Computed values

TM gives TiCrSe2 (space group P-31m) (remark: doubtful: the cell and its end members may not have kept one structure) a ΔH_mix relative to TiSe (P63/mmc) and CrSe (P63/mmc) of 32.82 meV/atom.